First-principles data

| formula | symmetry | functional | result |
|---|---|---|---|
| Na2Hf(OH)6 | #148 | the RPA on parting layers (on PBEsol's orbitals, with r²SCAN+rVV10's spacing and relaxation) | RPA exfoliation energy 19.6 meV/Å^2 |
| alpha-LiBO2 | - | r²SCAN+rVV10 | shear modulus μ 38.3 GPa; Young's modulus of elasticity 95.5 GPa |